According to DFT (r2SCAN), Au4InMgZn2 (R-3m) has a ΔE_f of -0.29 eV per atom.
According to DFT (r2SCAN), O12Pm6W (R-3) has a ΔE_f of -3.49 eV per atom.
According to r2SCAN+rVV10, Na3Sb3Se8U (R-3m) has a ΔE_f of -0.87 eV per atom.
According to DFT (r2SCAN), Ca2Cu2Ga3 (C2/m) has a ΔE_f of -0.37 eV per atom.
According to DFT (r2SCAN), Cu4Pd7Rh (P-1) has a ΔE_f of -0.03 eV per atom.
According to DFT (r2SCAN), F6IrRb2 (P-3m1) has a ΔE_f of -2.44 eV per atom.
At the DFT (r2SCAN) level, V6PtGa (Amm2) shows a ΔE_f of -0.29 eV per atom.
At the DFT (r2SCAN) level, Rh4IrPt4 (I4/mmm) shows a ΔE_f of 0.00 eV per atom.